DFT results

Within ωB97M-V//ωB97X-D3(BJ), the gas-phase dissociation C2H⁻ → CH + C⁻ (parent molecule: ethynyl radical) (remark: not checked against measurements) is found to have a reaction energy for dissociation at 0 K of 9.28 eV.
Within r²SCAN + Landauer transport, interstitial F at the Σ9 (221)[1-10] symmetric tilt grain boundary in CsCl-type NiAl (4.06 solute atoms per nm²) (remark: this method missed its lab check on pure metals' clean boundaries; a lower structure may exist; may not be converged) is found to have a solute contribution to the specific grain boundary resistance of 0.51 fΩ m², an area-specific resistance of 1.62 fΩ m², an average electron reflection coefficient of 63.2 % and a specific Landauer conductance (per unit area) of 0.3900 ×10¹⁵ S/m².
Within harmonic transition-state theory on optB88-vdW//rev-vdW-DF2, the Rh(211) surface reaction Cp → cyclo[CCHCHCHCH] + H (all species adsorbed) (remark: the same calculation in rev-vdW-DF2 missed its lab check on barriers) is found to have a base-10 logarithm of the forward reaction rate constant in s⁻¹ at 200 °C of 5.2, a base-10 logarithm of the forward reaction rate constant in s⁻¹ at 300 °C of 6.7, a base-10 logarithm of the forward reaction rate constant in s⁻¹ at 400 °C of 7.7 and a log10 of the reverse rate constant in s⁻¹ at 300 °C, per site at unit coverages of 7.2.
Within HSE06 on r²SCAN geometries, an O atom (bonded to 1 In, 1 Ga and 1 Zn; 2.75 Å from the defect) at an O vacancy holding one H (charge -1; as H on metal; the missing O was bonded to 3 In and 1 Zn; nearest metals In at 1.9 Å, In at 2.2 Å, In at 2.2 Å, In at 2.4 Å and Zn at 2.9 Å) in non-crystalline In–Ga–Zn oxide with [In]:[Ga]:[Zn] = 4:2:3 (remark: such values missed their lab check; a learned potential made the glass; it may ionize in a larger cell; metals trap two of the electrons, and in HSE06 such forms are almost never as stable as charge +1) is found to have a ¹⁷O NMR quadrupolar coupling parameter C_Q of 5.06 MHz.
Within scalar-relativistic CCSD(T), a single gas-phase pair of neutral Br and Mo atoms (vs. E<sub>cm</sub>, classical scattering on the repulsive part of V(r), lowest state found) (remark: not checked against measurements) is found to have a diffusion cross section at 100 eV of 4.73 Å², a diffusion cross section at 300 eV of 2.97 Å², a diffusion cross section at 1000 eV of 1.57 Å² and a diffusion cross section at 3000 eV of 0.829 Å².
Within r²SCAN, HfO<sub>2</sub> (hafnium oxide) [P2<sub>1</sub>/c, monoclinic] (monoclinic baddeleyite phase, a < b < c, β = 100°, sheared on the (101) plane in the [010] direction, other stresses relaxed to zero) is found to have a strain normal to the shear plane at 16.5% shear strain of 2.7 % and a strain normal to the shear plane at 17.5% shear strain of 3.5 %.
Within B3LYP-D4/C-PCM, the third transition state in the aqueous cleavage of the Si-Si bond of SiF-Si at a corner of a ten-atom cage cut from silicon and capped with H, as on a (111) face (a cluster model of silicon) by HF2⁻ (3 further explicit waters, etchant at 1 mol/L, associative path; at this point: 2 H transfers) is found to have a Si-Si bond distance (bond to the leaving group) of 3.868 Å and an abs(ν<sub>imag</sub>) of 913 1/cm.
a single gas-phase pair of neutral P and Ni atoms (lowest-energy electronic solution found, head-on encounter, energy as E<sub>CM</sub>) was studied in scalar-relativistic r²SCAN (remark: not checked against measurements), where its apsis of the collision at 1000 eV equals 0.4657 Å and its apsis of the collision at 3000 eV equals 0.3116 Å.